DFT results

compound	symmetry	method	ΔH_f [eV atom⁻¹]
Sc3MgAu4	Im-3m, no. 229	r2SCAN+rVV10	-0.78
AlSiCN	Pmc21	DFT (r2SCAN)	-0.84